At the r2SCAN with HSE06 band edges level, manganese at the carbon position in 4H-SiC (space group P63mc) (Wyckoff 2a site with 4 Si neighbours, mean distance 1.89 Å, under the most favourable growth conditions, Δμ_Mn = -0.66 eV and Δμ_C = -0.46 eV relative to the elemental phases) (remark: an unsure finite-size correction; not checked against measurements) shows a formation energy at the VBM for charge state +3 of 3.09 eV.
According to r2SCAN with HSE06 band edges, the Ru(Ga) defect in gallium arsenide (GaAs) (dopant-favourable growth limit, (Δμ_Ru, Δμ_Ga) = (-0.43, -0.45) eV with respect to the elements) (remark: not converged with the cell's size; not checked against measurements) has a formation energy at the VBM for charge state -1 of 3.50 eV.
According to r2SCAN with HSE06 band edges, the B(O) defect in alpha-quartz GeO2 (dopant-favourable growth limit, (Δμ_B, Δμ_O) = (-2.39, -2.64) eV with respect to the elements) (remark: not checked against measurements) has a formation energy at the VBM for charge state +2 of -1.90 eV, a formation energy at the VBM for charge state +1 of 0.07 eV, a formation energy at the VBM for charge state -1 of 8.90 eV and a formation energy (EF = Eg/2) of 2.81 eV.
At the r2SCAN with HSE06 band edges level, the Se(O) defect in zirconium oxide (ZrO2) (space group P42/nmc, #137) (dopant-favourable growth limit, (Δμ_Se, Δμ_O) = (-1.51, -4.72) eV with respect to the elements) (remark: an unsure finite-size correction; not checked against measurements) shows a formation energy at the VBM for charge state +6 of -10.96 eV.
At the r2SCAN+rVV10 with HSE06 band edges level, the C(Cd) defect in wurtzite CdSe (dopant-favourable growth limit, (Δμ_C, Δμ_Cd) = (0, -1.45) eV with respect to the elements) (remark: not checked against measurements) shows a formation energy at the VBM for charge state +2 of 3.19 eV and a formation energy (EF = Eg/2) of 4.78 eV.
At the r2SCAN with HSE06 band edges level, the Hf(Al) defect in Al7BN8 (space group Cm, #8) (ordered alloy, 4b site with 4 N nearest neighbors at an average distance of 1.90 Å, under the growth conditions most favorable for the defect, Δμ_Hf = -1.79 eV and Δμ_Al = -1.22 eV relative to the elemental phases) (remark: a lower state may be missing; the host itself is unstable; the chemical potentials are unsure; not checked against measurements) shows a formation energy at the VBM for charge state +1 of -1.50 eV, a formation energy at the VBM for charge state 0 of 2.35 eV, a formation energy at the VBM for charge state -1 of 6.60 eV and a formation energy (EF = Eg/2) of 1.05 eV.
At the HSE06 hybrid DFT level, the P(i) defect in ζ-Nb2O5 (Δμi = 0 for all elements, relative to the elemental phases) (remark: a lower state may be missing; not checked against measurements) shows a formation energy at the VBM for charge state +4 of -11.68 eV and a formation energy at the VBM for charge state +2 of -4.21 eV.
According to r2SCAN with HSE06 band edges, the As(N) defect in ordered Sc0.125Al0.875N (space group Cm, #8) (chemically ordered alloy, host site 2a with 4-fold Al coordination, d_avg = 1.94 Å, in the growth limit that most favors the defect, μ_As = 0 eV and μ_N = -1.17 eV vs. the elements) (remark: the host itself is unstable; the chemical potentials are unsure; not checked against measurements) has a formation energy at the VBM for charge state +2 of 0.61 eV, a formation energy at the VBM for charge state 0 of 2.90 eV, a formation energy at the VBM for charge state -2 of 14.32 eV and a formation energy (EF = Eg/2) of 2.90 eV.
At the r2SCAN with HSE06 band edges level, the Fe(i) defect in zinc-blende BP (space group F-43m, #216) (at the chemical-potential limit giving the lowest formation energy, Δμ(Fe) = -0.23 eV (elemental reference)) (remark: a lower state may be missing; not checked against measurements) shows a formation energy at the VBM for charge state +2 of 3.40 eV, a formation energy at the VBM for charge state +1 of 3.09 eV, a formation energy at the VBM for charge state 0 of 3.56 eV, a formation energy at the VBM for charge state -1 of 5.65 eV, a formation energy at the VBM for charge state -2 of 8.29 eV and a formation energy (EF = Eg/2) of 3.56 eV.
According to r2SCAN with HSE06 band edges, Al on Zr's site in HfZrO4 (space group P21) (an ordered alloy, in the growth that favours it most, with chemical potentials relative to the elements of -6.62 eV for Al and -9.04 eV for Zr) (remark: not checked against measurements) has a formation energy at the VBM for charge state +1 of 1.45 eV, a formation energy at the VBM for charge state 0 of 2.70 eV, a formation energy at the VBM for charge state -1 of 3.79 eV and a formation energy (EF = Eg/2) of 0.94 eV.
At the r2SCAN with HSE06 band edges level, the La(Mg) defect in rutile F2Mg (space group P42/mnm, #136) (dopant-favourable growth limit, (Δμ_La, Δμ_Mg) = (-0.74, 0) eV with respect to the elements) (remark: not converged with the cell's size; not checked against measurements) shows a formation energy at the VBM for charge state +1 of -4.90 eV and a formation energy (EF = Eg/2) of -0.17 eV.
At the r2SCAN with HSE06 band edges level, W on Al's site in zinc-blende AlP (space group F-43m) (in the growth that favours it most, with chemical potentials relative to the elements of -0.43 eV for W and -1.08 eV for Al) (remark: not checked against measurements) shows a formation energy at the VBM for charge state +2 of 1.35 eV, a formation energy at the VBM for charge state +1 of 1.52 eV, a formation energy at the VBM for charge state 0 of 3.30 eV, a formation energy at the VBM for charge state -1 of 5.51 eV, a formation energy at the VBM for charge state -2 of 8.51 eV and a formation energy (EF = Eg/2) of 2.66 eV.
According to r2SCAN+rVV10 with HSE06 band edges, the Fe(Mo) defect in 2H-MoS2 (space group P63/mmc, #194) (dopant-favourable growth limit, (Δμ_Fe, Δμ_Mo) = (-0.44, -1.72) eV with respect to the elements) (remark: not checked against measurements) has a formation energy at the VBM for charge state +1 of 2.06 eV, a formation energy at the VBM for charge state 0 of 2.27 eV, a formation energy at the VBM for charge state -1 of 3.00 eV, a formation energy at the VBM for charge state -2 of 4.24 eV and a formation energy (EF = Eg/2) of 2.26 eV.
At the r2SCAN+rVV10 with HSE06 band edges + a hydrogenic model with r2SCAN's band mass level, the Ta(Mo) defect in 2H-MoTe2 (space group P63/mmc, #194) (dopant-favourable growth limit, (Δμ_Ta, Δμ_Mo) = (-0.56, -0.2) eV with respect to the elements) (remark: not checked against measurements) shows a formation energy at the VBM for charge state 0 of 0.42 eV.
According to r2SCAN+rVV10 with HSE06 band edges, Si on W's site in 2H-WS2 (space group P63/mmc) (in the growth that favours it most, with chemical potentials relative to the elements of -0.17 eV for Si and -0.66 eV for W) (remark: not checked against measurements) has a formation energy at the VBM for charge state 0 of 3.74 eV, a formation energy at the VBM for charge state -1 of 4.24 eV, a formation energy at the VBM for charge state -2 of 5.11 eV and a formation energy (EF = Eg/2) of 3.45 eV.
At the r2SCAN with HSE06 band edges level, B on Al's site in wurtzite AlN (space group P63mc) (in the growth that favours it most, with chemical potentials relative to the elements of -1.72 eV for B and -2.23 eV for Al) (remark: not checked against measurements) shows a formation energy at the VBM for charge state +1 of 1.91 eV, a formation energy at the VBM for charge state 0 of 2.05 eV, a formation energy at the VBM for charge state -1 of 8.16 eV and a formation energy (EF = Eg/2) of 2.05 eV.
At the r2SCAN+rVV10 with HSE06 band edges level, the Nb(Ge) defect in α-GeTe (space group R3m, #160) (dopant-favourable growth limit, (Δμ_Nb, Δμ_Ge) = (-1.75, 0) eV with respect to the elements) (remark: not checked against measurements) shows a formation energy at the VBM for charge state +2 of 1.76 eV, a formation energy at the VBM for charge state +1 of 1.81 eV, a formation energy at the VBM for charge state 0 of 2.03 eV, a formation energy at the VBM for charge state -2 of 3.65 eV, a formation energy at the VBM for charge state -3 of 4.64 eV and a formation energy (EF = Eg/2) of 2.03 eV.
At the HSE06 hybrid DFT level, the B(i) defect in bromellite (BeO) (Δμi = 0 for all elements, relative to the elemental phases) (remark: a lower state may be missing; the guest may have taken a host atom's site; not checked against measurements) shows a formation energy at the VBM for charge state +3 of -5.74 eV.
At the r2SCAN with HSE06 band edges level, the Fe(Mg) defect in normal spinel Al2MgO4 (dopant-favourable growth limit, (Δμ_Fe, Δμ_Mg) = (0, -3.35) eV with respect to the elements) (remark: not checked against measurements) shows a formation energy at the VBM for charge state +2 of -3.92 eV, a formation energy at the VBM for charge state +1 of -3.52 eV, a formation energy at the VBM for charge state 0 of 0.27 eV, a formation energy at the VBM for charge state -1 of 6.99 eV and a formation energy (EF = Eg/2) of 0.08 eV.
At the r2SCAN+rVV10 with HSE06 band edges level, the Sn(Se) defect in 2H-MoSe2 (dopant-favourable growth limit, (Δμ_Sn, Δμ_Se) = (0, -1.13) eV with respect to the elements) (remark: not checked against measurements) shows a formation energy at the VBM for charge state 0 of 1.77 eV, a formation energy at the VBM for charge state -1 of 2.41 eV, a formation energy at the VBM for charge state -2 of 3.40 eV and a formation energy (EF = Eg/2) of 1.71 eV.
At the r2SCAN+rVV10 with HSE06 band edges + a polaron self-interaction correction level, Sn on P's site in zinc-blende InP (space group F-43m) (in the growth that favours it most, with chemical potentials relative to the elements of 0 eV for Sn and -0.71 eV for P) (remark: not checked against measurements) shows a formation energy at the VBM for charge state 0 of 1.40 eV.
According to r2SCAN+rVV10 with HSE06 band edges, the Zn(i) defect in h-BN (at the chemical-potential limit giving the lowest formation energy, Δμ(Zn) = 0 eV (elemental reference)) (remark: a lower state may be missing; an unsure finite-size correction; not checked against measurements) has a formation energy at the VBM for charge state +2 of -0.25 eV.
According to r2SCAN with HSE06 band edges, the Er(Si) defect in alpha-quartz O2Si (dopant-favourable growth limit, (Δμ_Er, Δμ_Si) = (-8.44, -6.86) eV with respect to the elements) (remark: not converged with the cell's size; the guest's 4f shell is frozen; not checked against measurements) has a formation energy at the VBM for charge state +2 of 2.63 eV, a formation energy at the VBM for charge state -1 of 6.51 eV and a formation energy (EF = Eg/2) of 2.61 eV.
According to r2SCAN with HSE06 band edges, the Al(Hf) defect in HfO4Si (space group I41/amd, #141) (dopant-favourable growth limit, (Δμ_Al, Δμ_Hf) = (-6.64, -9.45) eV with respect to the elements) (remark: not checked against measurements) has a formation energy at the VBM for charge state +1 of 3.19 eV, a formation energy at the VBM for charge state -1 of 4.89 eV and a formation energy (EF = Eg/2) of 1.27 eV.
According to r2SCAN with HSE06 band edges, the Co(i) defect in B20 RuSi (at the chemical-potential limit giving the lowest formation energy, Δμ(Co) = 0 eV (elemental reference)) (remark: an unsure finite-size correction; a lower state may be missing; not checked against measurements) has a formation energy at the VBM for charge state +1 of 2.80 eV, a formation energy at the VBM for charge state 0 of 3.28 eV, a formation energy at the VBM for charge state -1 of 3.87 eV and a formation energy (EF = Eg/2) of 3.17 eV.
According to r2SCAN with HSE06 band edges, the Zn(i) defect in magnesium oxide (MgO) (at the chemical-potential limit giving the lowest formation energy, Δμ(Zn) = 0 eV (elemental reference)) (remark: a lower state may be missing; not checked against measurements) has a formation energy at the VBM for charge state +2 of 0.57 eV, a formation energy at the VBM for charge state +1 of 5.55 eV, a formation energy at the VBM for charge state 0 of 10.90 eV and a formation energy (EF = Eg/2) of 7.11 eV.
According to HSE06 hybrid DFT, the As(i) defect in ordered In0.125Al0.875N (space group Cm, #8) (atomically ordered alloy, each species in equilibrium with its pure elemental phase) (remark: a lower state may be missing; not converged with the cell's size; not checked against measurements) has a formation energy at the VBM for charge state -1 of 10.33 eV.
According to r2SCAN with HSE06 band edges, the C(i) defect in C-type Dy2O3 (at the chemical-potential limit giving the lowest formation energy, Δμ(C) = 0 eV (elemental reference)) (remark: a lower state may be missing; an unsure finite-size correction; the guest's 4f shell is frozen; not checked against measurements) has a formation energy at the VBM for charge state +4 of -5.75 eV.
At the r2SCAN+rVV10 with HSE06 band edges level, the W(i) defect in aluminum antimonide (AlSb) (at the chemical-potential limit giving the lowest formation energy, Δμ(W) = 0 eV (elemental reference)) (remark: a lower state may be missing; the defect may not keep this charge in a larger cell; an unsure finite-size correction; not checked against measurements) shows a formation energy at the VBM for charge state +3 of 3.51 eV.
At the r2SCAN with HSE06 band edges + a hydrogenic model with r2SCAN's band mass level, the Cl(N) defect in orthorhombic N5Ta3 (8f site, CN = 3 (Ta), mean bond length 2.01 Å, elemental-referenced Δμ_Cl = -1.58 eV and Δμ_N = -1.02 eV) (remark: not converged with the cell's size; not checked against measurements) shows a formation energy at the VBM for charge state +1 of 0.18 eV and a formation energy at the VBM for charge state 0 of 2.44 eV.
According to r2SCAN with HSE06 band edges, a manganese-for-yttrium substitution in monoclinic YAl3N4 (space group Cm, #8) (atomically ordered alloy, growth limit most favourable to defect formation, manganese and yttrium chemical potentials of -0.36 and -2.89 eV, respectively, measured from the elements) (remark: the host itself is unstable; the chemical potentials are unsure; the defect may not keep this charge in a larger cell; not checked against measurements) has a formation energy at the VBM for charge state +3 of -3.26 eV.
At the r2SCAN with HSE06 band edges level, the Ru(Ba) defect in tetragonal perovskite BaO3Ti (dopant-favourable growth limit, (Δμ_Ru, Δμ_Ba) = (0, -5.08) eV with respect to the elements) (remark: the perfect host is probably unstable at 0 K; an unsure finite-size correction; not checked against measurements) shows a formation energy at the VBM for charge state +6 of -4.54 eV.